compound & space group & system & theory & result \\
\hline
Si2Se & Cmcm & at 300 K & r2SCAN+rVV10 & median speed (heat carriers along the worst direction) 1.5 km/s; median lifetime (heat carriers along the worst direction) 72 ps \\
Cr4SnSe8 & R-3m, no. 166 & 300 K & DFT (r2SCAN) & median speed (heat carriers along the worst direction) 1.0 km/s; median lifetime (heat carriers along the worst direction) 18 ps \\
KCr3S5 & C2/m, no. 12 & 300 K & DFT (r2SCAN) & median speed (heat carriers along the worst direction) 1.5 km/s; median lifetime (heat carriers along the worst direction) 15 ps \\
Nd3TaO7 & C222_1, no. 20 & 300 K & DFT (r2SCAN) & median speed (heat carriers along the best direction) 2.7 km/s; median lifetime (heat carriers along the best direction) 11 ps \\
BaSnTeO6 & P-31c, no. 163 & 300 K & DFT (r2SCAN) & median speed (heat carriers along the worst direction) 1.8 km/s; median lifetime (heat carriers along the worst direction) 15 ps \\
Ge3AsP2 & C2/m & at 300 K & r2SCAN+rVV10 & median speed (heat carriers along the worst direction) 0.78 km/s; median lifetime (heat carriers along the worst direction) 64 ps \\
SbO(AsO4) & P2_12_12_1, no. 19 & 300 K & DFT (r2SCAN) & median speed (heat carriers along the best direction) 2.4 km/s; median lifetime (heat carriers along the best direction) 18 ps \\
Rb2W3O9(TeO3) & P31c, no. 159 & 600 K & DFT (r2SCAN) & median speed (heat carriers along the best direction) 1.4 km/s; median lifetime (heat carriers along the best direction) 1.1 ps \\